orthorhombic HfO2 (space group No. 29), Ti replacing Hf complexed with H in an interstitial position, charge +2, spin 1/2, about C1 symmetry, nucleus: O with 1 Ti at 2.07 Å, 2 Hf at 2.16 to 2.31 Å and 1 O at 2.23 Å, with the most spin | PBEsol on HSE06 geometries (remark: the electron may be partly the host's own) | isotropic part of the ¹⁷O hyperfine tensor: -37.3 MHz | electron–nuclear dipolar coupling constant T for ¹⁷O (A∥ = A_iso + 2T): -68.9 MHz | ¹⁷O CQ: -5.58 MHz | N↑ − N↓ in the atom's Voronoi cell: 0.449 electrons
α-Al2O3, Ir replacing Al, charge -2, spin 1, about C3 symmetry, nucleus: O with 3 Al at 1.77 to 1.89 Å and 1 Ir at 2.13 Å, 2.13 Å from the atom with the most spin, mean of 3 alike | PBEsol on HSE06 geometries (remark: this charge is never the stable one) | isotropic part of the ¹⁷O hyperfine tensor: -21.8 MHz | electron–nuclear dipolar coupling constant T for ¹⁷O (A∥ = A_iso + 2T): -5.34 MHz | ¹⁷O CQ: 1.93 MHz | N↑ − N↓ in the atom's Voronoi cell: 0.072 electrons
monoclinic ZrO2 (space group No. 14), Ir replacing Zr, charge +3, spin 2, about C1 symmetry, nucleus: O with 1 Ir at 1.92 Å and 2 Zr at 2.15 to 2.16 Å, 1.92 Å from the atom with the most spin | DD-PBE0 on HSE06 geometries | isotropic part of the ¹⁷O hyperfine tensor: -2.92 MHz | electron–nuclear dipolar coupling constant T for ¹⁷O (A∥ = A_iso + 2T): -4.93 MHz | ¹⁷O CQ: -4.96 MHz | N↑ − N↓ in the atom's Voronoi cell: 0.148 electrons
HfZrO4 (space group Pc), Co on Hf's site, polar orthorhombic phase, Hf and Zr in alternate (001) planes, charge 0, spin 5/2, about C1 symmetry, nucleus: O with 1 Co at 2.05 Å, 2 Zr at 2.13 to 2.25 Å and 1 Hf at 2.26 Å, 2.05 Å from the atom with the most spin | DFT-HSE06 (remark: a lower, rearranged state exists) | isotropic part of the ¹⁷O hyperfine tensor: -10.8 MHz | electron–nuclear dipolar coupling constant T for ¹⁷O (A∥ = A_iso + 2T): -4.04 MHz | ¹⁷O CQ: -2.04 MHz | η_EFG: 0.73 | N↑ − N↓ in the atom's Voronoi cell: 0.139 electrons | Ns↑ − Ns↓ in the atom's PAW sphere: 0.007 electrons